{"formula": "Ba3CaMg8", "sg": "R3m", "xc": "DFT (r2SCAN)", "Ba 5d projected DOS at the Fermi level (states/eV per Ba atom)": 1.69, "Ca 3d projected DOS at the Fermi level (states/eV per Ca atom)": 1.00}
{"formula": "Hf5FeCo4 intermetallic", "sg": "P4/mmm, tetragonal", "xc": "DFT (r2SCAN)", "log-log slope of magnetic moment versus volume": 1.89, "bulk modulus −V(∂P/∂V) [GPa]": 152}
{"formula": "MgVAsO6", "sg": "P-31c", "xc": "DFT (r2SCAN)", "electric field gradient (EFG) V_zz at magnesium nuclei [×10²¹ V/m²]": -0.098, "EFG asymmetry (Mg)": 0.00, "magnitude of C_Q(Mg) [MHz]": 0.473, "highest ν_NQR(Mg) [MHz]": 0.142, "electric field gradient (EFG) V_zz at vanadium nuclei [×10²¹ V/m²]": 2.33, "EFG asymmetry (V)": 0.00}
{"formula": "Tl5PaS5 (thallium protactinium sulfide)", "sg": "C2/m, monoclinic", "xc": "r2SCAN+rVV10 shifted to the HSE06 gap", "computed absorption edge offset above E_g [eV]": 0.38, "direct optical absorption onset E_onset at 10 μm⁻¹ [eV]": 2.59, "optical absorption coefficient for vertical transitions at a wavelength of 589 nm [per μm]": 0.00, "limiting efficiency of a 0.5-micrometre-thick solar cell based on the direct absorption spectrum [%]": 14.9}